We ran r2SCAN + T-matrix and Boltzmann transport on carbon-site barium in 3C-SiC (charge +4, no free-carrier scattering, 1e20 defects/cm³) (remark: this method missed its lab check on dopants that give free carriers; the defect's scattering is probably a little low) and found that its κL at 200 K is 181 W/(m K), its κL at 400 K is 129 W/(m K) and its κL at 600 K is 99.7 W/(m K).